{"formula": "MgHgS2", "sg": "P-4m2", "xc": "AMSET without the carriers' screening of phonons (r2SCAN's bands fitted to HSE06's, with spin-orbit coupling)", "hole mobility at 600 K (AMSET) [cm2/V·s]": 3, "(S²σ)_max for hole doping (AMSET, T = 600 K) [μW/(cm K²)]": 7.7, "p-type Seebeck coefficient S (10¹⁹ cm⁻³, 600 K, AMSET) [μV/K]": 488, "dimensionless figure of merit at 600 K, optimized over hole concentration, for an assumed phonon thermal conductivity": 0.33, "hole mobility μh at 600 K along the second-highest-mobility axis (AMSET) [cm2/V·s]": 4, "polar optical phonon scattering rate of holes in the pure crystal at 600 K [per ps]": 441.0}
{"formula": "Ru2TaTi", "sg": "Fm-3m, #225", "xc": "Eliashberg theory (on r2SCAN's linear response, with PBEsol's spin-orbit correction)", "ξ_clean (r²SCAN, incl. spin-orbit coupling correction, if any) [nm]": 48, "twice the first moment of the Eliashberg function α²F(ω) [meV²]": 268, "logarithmic moment ω_log of the Eliashberg spectral function at the r2SCAN level, after any spin-orbit correction [meV]": 17.1}
{"formula": "CuGa3P2Se2", "sg": "Fmm2", "xc": "r2SCAN+rVV10", "ρ [g/cm3]": 4.91, "E_coh [eV atom⁻¹]": 3.73}
{"formula": "TiFe2Ba3O8", "sg": "Ama2, #40", "xc": "r2SCAN+U", "total magnetic moment per atom [μB per atom]": 0.00}
{"formula": "Ga3CuHf2", "sg": "Cm, #8", "case": "(11-2) face", "xc": "DFT-r2SCAN", "surface energy σ [J m-2]": 1.68}
{"formula": "Y3Au4Ga7", "sg": "Immm", "xc": "DFT-r2SCAN", "shear modulus G [GPa]": 41, "modulus of elasticity in tension [GPa]": 107}
{"formula": "SnRh7", "sg": "Fm-3m, #225", "xc": "DFT-r2SCAN", "enthalpy of formation [eV atom⁻¹]": -0.13}
{"formula": "BaMg3Ag2", "sg": "Cmcm", "xc": "DFT-r2SCAN", "ρ [g/cm3]": 4.46, "formation energy with respect to competing phases [meV/atom]": 53, "E_coh [eV atom⁻¹]": 2.30, "DOS at the Fermi level [per eV per atom]": 0.55}
{"formula": "Sr2LuPaO6", "sg": "P21/c", "xc": "DFT-r2SCAN", "bulk modulus B0 [GPa]": 133}
{"formula": "BeMgSe2", "sg": "Pna21, #33", "case": "carriers: electrons", "xc": "PBEsol, with HSE06's band energies", "electron mobility along the highest-mobility axis (full matrix elements) [cm2/V·s]": 420, "product of the electron mobility and the 3/2 power of the relative DOS effective mass [cm2/V·s]": 42, "electron momentum relaxation time [fs]": 54, "thermopower magnitude at an electron density of 10¹⁸ cm⁻³ from the same model [μV/K]": 250, "acoustic-phonon resistivity share ρac/ρ for electrons (nearest 5%) [%]": 10, "DOS effective mass m*d of electrons with HSE06 band energies [m0]": 0.22}
{"formula": "ScBiS3", "sg": "R3c, #161", "xc": "Boltzmann equation in r2SCAN", "fraction of the phonon thermal conductivity carried by interband tunneling at room temperature (r2SCAN BTE) [%]": 16.47, "κL,max/κL,min at room temperature (r2SCAN, BTE)": 1.23, "lattice contribution to the thermal conductivity along the least conducting axis at room temperature, calculated by solving the BTE with the r²SCAN functional [W m-1 K-1]": 2.07, "mean relative phonon linewidth at room temperature (BTE, r2SCAN) [%]": 3.78, "κl,avg at room temperature (r²SCAN) [W m-1 K-1]": 2.23}
{"formula": "La2O", "sg": "P4/mmm, #123", "xc": "rev-vdW-DF2", "enthalpy of formation [eV atom⁻¹]": -1.99}
{"formula": "CdAg2SiTe3Se", "sg": "P1, #1", "xc": "r2SCAN+rVV10", "ρ [g/cm3]": 5.76, "formation energy with respect to competing phases [meV/atom]": 33, "E_coh [eV atom⁻¹]": 3.08}
{"formula": "Sc4GeSe3", "sg": "Pm-3m", "xc": "DFT-r2SCAN", "total magnetic moment per atom [μB per atom]": 0.00}
{"formula": "CoCu6O8Cl", "sg": "Fm-3m, #225", "xc": "r2SCAN, with a whole hole", "remark": "may be 1 to 2 eV off in a magnet with no gap", "position of the first O K-edge XANES peak (full core hole) [eV]": 529.61, "O K-edge E0 (first inflection, FCH) [eV]": 528.9, "O K-edge XAS energy at maximum intensity, E_max (FCH) [eV]": 536.1}
{"formula": "Y3CoO6", "sg": "Cmc21", "xc": "r2SCAN, with HSE06's ε∞", "total (electronic + ionic) dielectric constant": 14.6}